First-principles data

Compound; Space group; Method; ρ [g/cm³]; Decomposition energy ΔEd (compound minus competing phases) [meV atom⁻¹]; Cohesive energy [eV/atom]; Density of states at the Fermi level [per eV per atom]
TlCu2GeTe4; I-42m; r2SCAN+rVV10; 6.39; 89; 3.16; 0.30
Ba2Zn3Ga5; P-4m2; r2SCAN+rVV10; 6.28; 34; 2.88; 0.39